| formula | symmetry | case | functional | density of states within about 0.2 eV of the Fermi level [states/eV per atom] | mean Fermi velocity [10⁵ m/s] |
|---|---|---|---|---|---|
| AgAl3 | Pmmm | on the lattice of NiAl3 | MS2 | 0.318 | 10.56 |